Formula & Symmetry & Case & Theory & Volume [Å^3/atom] \\
\hline
RhSnS & P2$_1$/c & - & r2SCAN+rVV10 & 18.5 \\
Tl2PdTe2 & Pbam & - & r2SCAN+rVV10 & 29.2 \\
SrGa2N2 & P63/mmc & - & r2SCAN & 14.3 \\
Fe$_6$RhP & I4/mmm & - & r2SCAN & 12.3 \\
Al$_3$(BO$_3$)$_2$F$_3$ & R32 & - & r2SCAN & 8.5 \\
LiSiB & Pnma & treated as non-magnetic & r2SCAN & 10.6 \\
IrB & Cmcm & no spin & r2SCAN & 11.5 \\
V$_2$Co$_3$RhGa$_2$ & P4$_2$/mcm & - & PBE & 12.5 \\
KTaWO$_6$ & Ima2 & - & r2SCAN & 15.7 \\
NaLi4Cl5 & C2/m & - & r2SCAN & 17.8 \\
CrIr$_3$ & P6$_3$/mmc & - & r2SCAN & 13.7 \\
Ag$_2$Ni$_5$O$_{12}$ & P$\bar{1}$ & - & r2SCAN & 10.9 \\
Cs$_2$SbAs$_2$ & Fmmm & - & r2SCAN & 43.6 \\
CaNi$_2$Ga$_2$ & I4/mmm & - & LDA & 15.5 \\
K$_2$VAsO$_5$ & Pma2 & - & r2SCAN & 18.0 \\
Nb4Co8Al3Si & P4/mmm & - & r2SCAN & 12.9 \\
Ta5Ir4Pd & P4/mmm & - & r2SCAN & 15.9 \\
ZnIr$_2$Te$_2$Se$_2$ & I4$_1$md & - & r2SCAN & 23.0 \\
Cs$_2$MgI$_4$ & P2$_1$/m & - & r2SCAN+rVV10 & 47.0 \\
NaLaS$_2$ & I4$_1$/amd & - & r2SCANh & 25.5 \\
RaMn$_2$N$_2$ & I4/mmm & - & r2SCAN & 15.3 \\
Cs3CuBr2F3 & P-1 & - & r2SCAN & 30.9 \\
ScOsBe2B2 & Cmmm & - & r2SCAN & 10.4 \\
defect chalcopyrite CdAl$_2$Te$_4$ & I$\bar{4}$ & - & PBE & 33.7 \\